First-principles data

| compound | system | functional | result |
|---|---|---|---|
| gaseous MoF5(NiPr2) | name: (diisopropylamido)pentafluoromolybdenum | ωB97M-V//ωB97X-D3(BJ) | N 2p character of the vertically ionized orbital 47 %; Mo 4d character of the vertically ionized orbital 17 %; C 2p character of the vertically ionized orbital 16 %; F 2p character of the vertically ionized orbital 15 %; root-mean-square radius of the orbital emptied on vertical ionisation 1.9 Å |
| gaseous HfCl3(hmds) | name: (bis(trimethylsilyl)amido)trichlorohafnium | ωB97M-V//ωB97X-D3(BJ) | N 2p character of the vertically ionized orbital 54 %; C 2p character of the vertically ionized orbital 26 %; Cl 3p character of the vertically ionized orbital 5 %; Hf 5d character of the vertically ionized orbital 5 %; root-mean-square radius of the orbital emptied on vertical ionisation 2.2 Å |
| gaseous SbH2(NiPr2) | name: (diisopropylamido)dihydridoantimony | ωB97M-V//ωB97X-D3(BJ) | N 2p character of the vertically ionized orbital 72 %; C 2p character of the vertically ionized orbital 14 %; H 1s character of the vertically ionized orbital 8 %; root-mean-square radius of the orbital emptied on vertical ionisation 1.7 Å |